{"compound": "monoclinic HfO2", "space_group": "P2_1/c", "system": "complex of a substitutional lanthanum impurity at the hafnium site and a substitutional lanthanum impurity at the hafnium site, charge -1, spin 1/2, about C1 symmetry, nucleus: O with 2 Hf at 2.08 to 2.12 Å and 2 La at 2.38 to 2.39 Å, 2.52 Å from the atom with the most spin", "method": "DD-PBE0 on HSE06 geometries", "remark": "this charge is never the stable one; the sign means little, as η is near 1", "CQ(¹⁷O) [MHz]": 1.21}
{"compound": "HfSiO4", "space_group": "I41/amd", "system": "F on O's site next to a vacancy of Hf, charge 0, spin 1/2, about C1 symmetry, nucleus: O with 1 Si at 1.61 Å and 2 Hf at 2.13 to 2.27 Å, 2.73 Å from the atom with the most spin", "method": "HSE06", "remark": "this charge is never the stable one; the sign means little, as η is near 1", "CQ(¹⁷O) [MHz]": -2.78, "EFG asymmetry parameter η": 0.94}